Simulation summary

RPBE//r2SCAN+rVV10 predicts that the reaction O-H* + O-W(NtBu)2(NMe2)* → (O)2W(NtBu)2* + HNMe2 (later ligand exchange; following O-H* + W(NtBu)2(NMe2)2 → O-W(NtBu)2(NMe2)* + HNMe2; the grafted W is bonded to one O and one OH of the surface) on amorphous InGaZnO4 with 6.9 OH per nm² (1.16 nm² cell) (remark: r2SCAN+rVV10 missed its lab check on barriers; one patch of a glass that a learned potential made) has a forward reaction barrier, E$_{a}$,fwd of 1.03 eV and an E$_{b}$,rev referenced to the adsorbed products of 0.34 eV. DFT-PBEsol gives the band of the scissor of NH2 bonded to Si (2 modes per cell) at the reacting site before the step N-H* + SiMe2(NMe2)2 → N-SiMe(NMe2)2* + CH4 on β-Si3N4(0001) with 6.0 NH2 and 6.0 NH per nm² (1.5 nm² cell) (remark: not checked against measurements) an IR intensity per cell with the field normal to the surface of 58 km/mol. rev-vdW-DF2//r2SCAN+rVV10 gives Zr(NEtMe)4 adsorbed on α-quartz SiO2(0001) with 9.7 geminal silanols per nm² (coverage 0.70 per nm², reacted: ZrC12H33N4 (with H from the surface, on O), 1 C-H bond opened and 1 N-H bond formed) (remark: the same calculation in r2SCAN+rVV10 missed its lab check; other products may be lower) an energy change on reactive adsorption of the gas-phase molecule (negative if exothermic) of -1.80 eV. DFT-r2SCAN gives a Ga atom (bonded to 5 O and 1 H; to 6 O without the defect; 1.98 Å from the defect) at an O vacancy holding one H (charge -1; as H on metal; the missing O was bonded to 3 Ga; nearest metals Ga at 1.9 Å, Ga at 2.0 Å, Ga at 2.6 Å, Ga at 3.2 Å and Ga at 3.4 Å) in In-Ga-O in the amorphous phase (In:Ga at. ratio 1:5) (remark: such values missed their lab check; a learned potential made the glass; metals trap two of the electrons, and in HSE06 such forms are almost never as stable as charge +1) a C_Q(⁷¹Ga) of 26.5 MHz and an asymmetry parameter of the nuclear quadrupole interaction of 0.27. r2SCAN+rVV10//rev-vdW-DF2 gives the (102) surface of PtSi (space group Pnma) (outer planes as cut: Si/Si/Pt/Si at depths of 0.0/0.1/0.3/0.4 Å, axes: 5.7 × 3.6 × 6.0 Å) (remark: not checked against measurements) a surface energy per unit area (at mid-range chemical potentials) of 2.24 J/m2. a collision-limit estimate on CCSD(T)//PBE0-D3(BJ) with Lindemann falloff predicts that the gas-phase reaction Al(C2H5)2Cp → Al(C2H5)(CH2)Cp + CH3 (remark: not checked against measurements) has a log₁₀ k$_{ub}$ (s⁻¹), upper bound at T = 300 °C and p(N$_{2}$) = 100 Pa of -11.8. rev-vdW-DF2 predicts that Ge on Se's site in free-standing monolayer 1T-PtSe2 has a stable charge state at midgap Fermi level of 0.00 e. optB88-vdW//r2SCAN+rVV10 gives the reaction O-H* + MoCl5 → O-MoCl4* + HCl at a full inhibitor layer of acetylacetone (enol) (bound by Hacac + OH* → C5H7O2* + H2O; 3.0 per nm²), less one molecule per cell, on hydroxylated monoclinic ZrO$_{2}$($\bar{1}$11) facet bearing 4.5 bridging OH groups per square nanometer (1.33 nm² cell) (remark: not checked against measurements; the reference layer relaxed to a lower form) a ΔE, separated reactants → adsorbed products of -1.39 eV and a ΔE$_{rxn}$ (separated reactants → separated products) of -1.46 eV. detailed balance with unit sticking on rev-vdW-DF2 gives Al(dmap)(CH3)2 adsorbed on Al-terminated θ-CuAl2(001) (dmap: 1-dimethylamino-2-propoxide) (remark: this method missed its lab check on binding energies) a common logarithm of the desorption rate coefficient k$_{des}$ in s⁻¹ at 200 °C of 1.8, a common logarithm of the desorption rate coefficient k$_{des}$ in s⁻¹ at 300 °C of 4.7 and a common logarithm of the desorption rate coefficient k$_{des}$ in s⁻¹ at 400 °C of 6.7. rev-vdW-DF2 predicts that Co(0001) slab with adsorbed atomic B has a shortest interfacial B–Co bond, adsorbate B to surface Co of 1.88 Å. r2SCAN on PBEsol geometries predicts that randomly placed H atoms on C sites in TaC (space group Fm-3m) (12.0 per 100 lattice sites, or 24% of the C sites) has a g(E$_{F}$), electronic density of states per atom at the Fermi level of 0.26 states/(eV atom). rev-vdW-DF2//r2SCAN+rVV10 gives the ligand transfer F* + AlCl2(CH3) → Cl* + AlFCl(CH3), which hands Cl to a top Hf atom (originally bonded to 5 F and 1 O) on amorphous HfO$_{2}$ film surface carrying 6.7 fluorine atoms per nm² (1.19 nm² cell) (remark: not checked against measurements; one patch of a glass that a learned potential made; the surface is metastable, as it has a lower form) a pre-reaction adsorption energy, negative for a bound state of -1.86 eV, a ΔE$_{rxn}$ (separated reactants → separated products) of 0.00 eV, a ΔE from separated reactants to adsorbed products, prior to desorption of -1.69 eV and a ΔE$_{des}$ of the gaseous product of 1.69 eV. PBE0-D3(BJ) predicts that gaseous WHBr3 has a W-H bond length (central atom to ligand) of 1.664 Å, a W-Br bond length (central atom to ligand) of 2.373 Å, an IAO atomic charge at the W centre of 0.87 e and a QTAIM atomic charge q(W) at the central atom of 1.64 e. LDA on r2SCAN geometries gives [001](010) slip in HfSi$_{2}$ (space group Cmcm) (between atomic planes 1.55 Å apart, axes c < a < b) (remark: not checked against measurements) an unstable SFE with out-of-plane relaxation only of 2308 mJ/m². DFT-PBEsol predicts that the Σ61 (954)[-111] symmetric tilt grain boundary in fcc Ir (remark: the same calculation in r2SCAN missed its lab check) has a grain boundary formation energy of 1.671 J/m2. LAK on r2SCAN geometries gives an In atom (bonded to 6 O; 3.88 Å from the defect) at an O vacancy holding one H (charge +1; as H on metal; the missing O was bonded to 4 In and 1 Zn; nearest metals Zn at 1.9 Å, In at 2.4 Å, In at 2.6 Å, In at 2.8 Å and In at 2.8 Å) in In-Zn-O in the amorphous phase (In:Zn at. ratio 5:1) (remark: such values missed their lab check, which had only other elements; a learned potential made the glass) a ¹¹⁵In NMR quadrupolar coupling parameter C_Q of 168 MHz. r2SCAN+rVV10 gives Sc-doped wurtzite AlN with Sc on 37.5% of cation sites (stress-free, one quasi-random Al30Sc18N48 cell) (remark: this method missed its lab check) a piezoelectric coupling coefficient k$_{t}$^2 of 23.2 %. ωB97M-V/C-PCM//B3LYP-D4 predicts that the aqueous cleavage of the Sb-O bond of Sb(OH)2-OSb(OH)2 (a cluster model of the native oxide of a III-V compound of Sb) by HF2⁻ (3 further explicit waters, etchant at 1 mol/L, an alternative to the lowest path found, associative path) (remark: this method missed its lab check; rough, as a constrained structure stands in for a saddle) has a ΔG‡ at 25 °C (maximum rise in G from the reactants or any prior minimum) of 29.4 kJ mol⁻¹. ωB97M-V//r2SCAN+rVV10 predicts that HfBr$_{4}$ on mono-Cl-terminated Si(100)-(2×1), both dimer atoms carrying one Cl each (coverage 0.85 per nm², intact) (remark: not checked against measurements; at best metastable, as a reacted form is lower in r2SCAN+rVV10) has an adsorption energy (negative if bound) of -0.44 eV. HSE06 + Boltzmann transport with a constant mean free path gives hexagonal LiPt3B (space group P-62m) (relaxed using the r2SCAN functional) (remark: the same calculation in r2SCAN missed its lab check; so anisotropic that a polycrystal's value can lie far from the mean) an apparent Hall density at T = 295 K based on the magnitude of the average R$_{H}$ of 3.16 ×10²² cm⁻³ and a Hall mobility per nm of mean free path at 295 K of 1.49 cm²/Vs. ωB97X-D3(BJ) gives gaseous NiMe⁺ (triplet, cation of: methylnickel) a Ni partial atomic charge (Hirshfeld) of 0.85 e, a sum of Hirshfeld atomic charges over the CH3 ligand of 0.15 e, a Hirshfeld spin density on Ni of 1.73 and a methyl Hirshfeld spin population of 0.27. scalar-relativistic CCSD(T) gives an isolated pair of neutral Ga and Y atoms (lowest electronic state found, spin-unrestricted) (remark: unlike r2SCAN's) a net number of unpaired spins at a separation of 0.9 Å of 0.00 and a net number of unpaired spins at a separation of 2.2 Å of 2. PBE0-D3(BJ)/SMD//B3LYP-D4 predicts that the aqueous oxidation of the Ge-Si bond of GeH(SiH3)F-SiH3 (a cluster model of SiGe) by peracetic acid (3 further explicit waters, etchant at 1 mol/L, multistep oxidation) (remark: this method missed its lab check; ωB97M-V's barriers for Ge and SiGe are far above those from measured etch rates) has a ΔG‡ at 25 °C (maximum rise in G from the reactants or any prior minimum) of 75.5 kJ mol⁻¹ and a log10 of the per-bond transition state theory rate in s⁻¹ at 25 °C in 1 M etchant of -0.4. harmonic transition-state theory on optB88-vdW//rev-vdW-DF2 predicts that the surface reaction TiCl$_{3}$_ad → TiCl$_{2}$_ad + Cl_ad on Si-precovered, Si-terminated C54-TiSi$_{2}$(111) (13.2 Si_ad nm⁻²) (1.36 nm² cell) (remark: the same calculation in rev-vdW-DF2 missed its lab check on clean surfaces' barriers; the search may have missed a lower arrangement of the layer) has a log10 of the rate constant of the forward reaction in s⁻¹ at 200 °C of 4.9, a log10 of the rate constant of the forward reaction in s⁻¹ at 300 °C of 6.1 and a log10 of the rate constant of the forward reaction in s⁻¹ at 400 °C of 7.0. RPBE gives the Rh monovacancy on the Si termination of MnP-type RhSi(011) (ideal cut, lowest-energy termination) (remark: not checked against measurements) a 300 °C effective formation energy referred to the bulk crystal at stoichiometry of 1.30 eV. ωB97X-D3(BJ) gives gaseous NiF⁺ (triplet, cation of: nickel monofluoride) a Ni partial atomic charge (Hirshfeld) of 1.14 e, a F partial atomic charge (Hirshfeld) of -0.14 e, a Hirshfeld spin density on Ni of 1.70 and a Hirshfeld spin density on F of 0.30. RPBE//rev-vdW-DF2 gives Ni(CH3C(CH2)CH3)(tmeda)Cl adsorbed on Al/Ni-terminated NiAl(110) (tmeda: tetramethylethylenediamine) (remark: the same calculation in rev-vdW-DF2 missed its lab check) a ΔE$_{f}$ (vs. Ni(s), CH$_{4}$(g), NH$_{3}$(g), HCl(g), H$_{2}$(g)) of 11.05 eV. DFT-r2SCAN gives a Zn atom (bonded to 4 O; to 5 O without the defect; 2.34 Å from the defect) at an O vacancy (charge +2; the missing O was bonded to 1 In, 1 Ga and 2 Zn; nearest metals Zn at 2.3 Å, Zn at 2.3 Å, Ga at 2.9 Å, Ga at 3.2 Å and In at 3.7 Å) in amorphous In-Ga-Zn oxide (In:Ga:Zn = 4:2:3) (remark: such values missed their lab check; a learned potential made the glass; includes a lasting rearrangement of the glass) a C_Q(⁶⁷Zn) of 33.5 MHz and an asymmetry parameter of the nuclear quadrupole interaction of 0.47. HISS gives interstitial H in amorphous Ga-Zn oxide (Ga:Zn = 5:1) (174-atom sample no. 4, Fermi level at the conduction band minimum, against ½H2) (remark: a learned potential made the glass; the activation energy is too high, to judge by measurements) a combined formation (lowest) and long-range migration energy, E$_{f}$ + E$_{b}$, in the +1 charge state of 1.67 eV. r2SCAN+rVV10 predicts that the reaction BH3(g) → BH2* + H* (dissociative adsorption) at the two atoms of one dimer (bare Ge and bare Ge) on clean Ge(001)-2×1 with −3.0% in-plane biaxial strain (2.41 nm² cell) (remark: this method missed its lab check on barriers) has an activation energy from the adsorbed state of 0.13 eV and an E$_{TS}$ relative to separated reactants of -1.31 eV. DFT (LDA) predicts that wurtzite-structure AlN ((0001) film at -2% biaxial strain) (remark: the same calculation in r2SCAN+rVV10 missed its lab check) has an optical dielectric constant normal to the c-axis of 4.40 and a high-frequency dielectric constant parallel to the c axis of 4.67. r2SCAN+rVV10//rev-vdW-DF2 predicts that the reaction OH* → H* + O* on Ru(0001) (remark: not checked against measurements) has an energy change of the surface reaction, each species adsorbed on its own of -0.81 eV.